DFT results

According to r2SCAN+rVV10, LuOI [P4/nmm] has a mean hole mass within the layers of 0.46 mₑ.